formula; space group; case; theory; remark; result
La₂ZnSi; P2₁/m; -; r2SCAN; -; density of states within about 0.2 eV of the Fermi level 0.745 states/eV per atom
La2CuSn6; Amm2; (010) surface, 6.7 Å film; HSE06; doubtful; density of states within about 0.2 eV of the Fermi level 0.352 states/eV per atom
Y₂ScZn; P4mm; (110) facet, 9.7 Å slab; HSE06; -; density of states within about 0.2 eV of the Fermi level 0.973 states/eV per atom
TaNb₂Si₂; P4/mbm; (100) facet, 6.7 Å slab; MS-B86bl; -; density of states within about 0.2 eV of the Fermi level 0.936 states/eV per atom
CuZn3Ga; Cmcm; (010) surface, 11.5 Å film; vdW-DF-C09; doubtful; density of states within about 0.2 eV of the Fermi level 0.318 states/eV per atom
V₂Ru; -; (0001)-oriented film, parent-cubic {111} orientation, with a thickness of about 13 Å; PBEsol; -; density of states within about 0.2 eV of the Fermi level 0.949 states/eV per atom
W₂MoGe₂Si₄; I4mm; (110) facet, 9.1 Å slab; r2SCAN+SOC; -; density of states within about 0.2 eV of the Fermi level 0.507 states/eV per atom
NbSn₂S₆; C2/m; two-dimensional (2D) nanosheet, 1-layer slab; SOGGA; -; density of states within about 0.2 eV of the Fermi level 0.205 states/eV per atom
Ti₂SiAsTe₂; P4̄m2; -; rVV10; -; "density of states within about 0.2 eV of the Fermi level 0.378 states/eV per atom; shear modulus (Hill average) 30.32 GPa; Young's modulus (Hill average) 75.53 GPa; elastic constant C11 150.4 GPa; elastic constant C12 44.11 GPa; elastic constant C13 20.95 GPa"
YPt₂Ga; -; (101̄0)-oriented film, around 11 Å in thickness, indices relative to the ordered structure's axes, outermost Pt exchanged for Au; HSE06; -; density of states within about 0.2 eV of the Fermi level 0.406 states/eV per atom
Zr₃NbS₈; R3̄m; two-dimensional (2D) nanosheet, 2L; r2SCAN; -; density of states within about 0.2 eV of the Fermi level 0.410 states/eV per atom
SmTlTe₂; R3̄m; -; TM; -; "density of states within about 0.2 eV of the Fermi level 1.361 states/eV per atom; mean Fermi velocity 1.352 10⁵ m/s; spin polarisation near the Fermi level 83.23 %; largest spin moment on one atom 5.228 μB"
CaPtAl; P6̄2m; (101̄0) facet, 5.9 Å slab; r2SCAN; doubtful; density of states within about 0.2 eV of the Fermi level 0.280 states/eV per atom
NbF4; I4/mmm; sheet, 3 layers; r2SCAN+rVV10; doubtful: the average over energy may be far from the value at the Fermi level itself, and can even change the other way; density of states within about 0.2 eV of the Fermi level 0.387 states/eV per atom
RhCu4Al5; P4/m; (110) surface, 4.6 Å film; HISS; -; density of states within about 0.2 eV of the Fermi level 0.370 states/eV per atom
MoCu; P4/mmm; (110) surface, 9.1 Å film; MS1; -; density of states within about 0.2 eV of the Fermi level 1.170 states/eV per atom
NiTe (nickel(II) telluride); R3m; (112̄0) facet, 15.5 Å slab; optB88-vdW; -; density of states within about 0.2 eV of the Fermi level 0.589 states/eV per atom
Ti2WCu4Al; P21/m; (010) surface, 8.3 Å film; r2SCAN; -; density of states within about 0.2 eV of the Fermi level 0.621 states/eV per atom
Sc₃Pt₂Al; Immm; -; vdW-DF3-opt1; -; density of states within about 0.2 eV of the Fermi level 0.665 states/eV per atom
TiW₂AgAl₅; Fmm2; (010) facet, 20.2 Å slab; r2SCAN+rVV10; -; density of states within about 0.2 eV of the Fermi level 0.639 states/eV per atom
CaAuZn2; Cmcm; (010) surface, 9.9 Å film; HSEsol; doubtful; density of states within about 0.2 eV of the Fermi level 0.480 states/eV per atom
Ti₃RhPt₂; P4/mmm; (101) facet, 10.9 Å slab; PBEsol; -; density of states within about 0.2 eV of the Fermi level 1.190 states/eV per atom
Sc2Pd4ZnIn; R-3m; (10-10) surface, 5.2 Å film; HSE06; -; density of states within about 0.2 eV of the Fermi level 0.355 states/eV per atom
TiV₅; C2/m; (110) facet, 3.6 Å slab; HSEsol; -; density of states within about 0.2 eV of the Fermi level 0.953 states/eV per atom